Calculated properties

| Compound | Symmetry | System | Method | Remark | Result | experiment |
|---|---|---|---|---|---|---|
| ordered PbSe0.8Te0.2 | I4/mmm, tetragonal | neutral vacancy on the lead sublattice (next to 2 Se and 4 Te), 30-atom host supercell | HSE06 | - | theoretical widest gap near the Fermi level 0.802 eV; theoretical gap between filled and empty levels 0.000 eV | - |
| ZnLa2BaS5 | I4/mcm, tetragonal | strontium-on-lanthanum substitution, substitution level 1/8 | r2SCAN+D3(BJ) | - | substitution energy 2.22 eV | - |
| NpLi3O4 | Fmmm, orthorhombic | - | SCAN+rVV10 | - | theoretical widest gap near the Fermi level 1.122 eV; theoretical gap between filled and empty levels 0.000 eV | - |
| CoC4N2H4Cl2 | Cmmm, orthorhombic | ultrathin sheet, 1 monolayer | rVV10 | doubtful | ionization energy 4.62 eV | - |
| V2WMo2 | R-3m | (10-11) surface, 10.8 Å film | HSE06 | doubtful: it includes the strain energy of another functional's geometry | surface energy 3.49 J/m² | - |
| MgCdHg6Se8 | Amm2 | - | WC | - | theoretical gap between filled and empty levels 0.000 eV | - |
| NiO | P42/mmc | - | PBEsol+DMFT | - | theoretical band gap 1.31 eV | NiO (rock salt, Fm-3m): band gap 3.7 eV |
| GdVO3 | Pnma | (001) surface, 5.3 Å film | HSE06 | not the ground state | ionization energy 4.28 eV | - |
| CdBeSe2 | Pmn21, orthorhombic | boron-on-beryllium substitution, substitution level 1/8 | r2SCAN-L | - | theoretical widest gap near the Fermi level 1.397 eV; theoretical gap between filled and empty levels 0.000 eV | - |
| Al5In2AsSb6 | Imm2, orthorhombic | neutral interstitial oxygen atom, supercell size: 28 atoms, reference: pure elements | MACE-MPA-0 (machine-learned potential) | - | formation energy -1.92 eV | - |
| (010) PdScP surface | Pnma, orthorhombic | 7.6 Å thick film | PBEsol | - | ionization energy 4.18 eV | - |
| (111) AlY3 surface | Pm-3m, cubic | 10.9 Å thick film | PBEsol | - | density of states within about 0.2 eV of the Fermi level 1.420 states/eV per atom | - |
| (11-20) Pb2HgSr4 surface | R-3m, rhombohedral | 8.5 Å thick film | r2SCAN | - | ionization energy 3.04 eV | - |
| GaAl2Ag3S6 | P31m, trigonal | - | optB86b-vdW | - | formation energy -0.72 eV per atom | - |
| BaSiO3 | P212121 | - | rigid-ion Morse (force field) | - | volume 16.5 Å³ per atom | - |
| (001) NiRu2 surface | Cmcm, orthorhombic | 4.2 Å thick film | r2SCAN | - | surface energy 2.50 J/m² | - |
| Ni3Cu | C2/m | (010) surface, 6.2 Å film | HISS | doubtful: the run may have ended in a false, metastable or unconverged electronic or spin state | density of states within about 0.2 eV of the Fermi level 0.203 states/eV per atom; spin polarisation near the Fermi level 13.94 %; largest spin moment on one atom 0.996 μB | - |
| AuSrP | Cmc21, orthorhombic | - | SevenNet-l3i5 (machine-learned potential) | - | lowest optical phonon at the zone centre (negative if imaginary) 33.78 cm⁻¹ | - |
| Pt6FeCr | P4/mmm, tetragonal | - | MS-PBEl | - | magnetic moment 0.93 μB per atom | - |
| ordered Na0.75Li0.25O | Cm, monoclinic | - | r2SCAN | - | density 2.299 g/cm³; mean distance to the nearest neighbour 1.840 Å; lattice constant a 8.642 Å; lattice constant b 3.984 Å; lattice constant c 6.224 Å; β of the conventional cell 109.4 ° | - |
| Nb2W8Mo | C2/m | - | r2SCAN | - | volume 16.2 Å³ per atom | - |
| InAg4Au | - | film, in (100) orientation,, ~13 Å thick, indexed on the ordered crystal's axes, outermost Ag replaced by Cu | HSE06 | - | work function 4.53 eV | - |
| (100) TaHfN surface | P4/nmm, tetragonal | 8.2 Å thick film | TASK | - | density of states within about 0.2 eV of the Fermi level 0.484 states/eV per atom | - |
| (110) AlAu3Mn2 surface | P4mm, tetragonal | 7.1 Å thick film | optB88-vdW | - | density of states within about 0.2 eV of the Fermi level 0.431 states/eV per atom; largest spin moment on one atom 4.206 μB | - |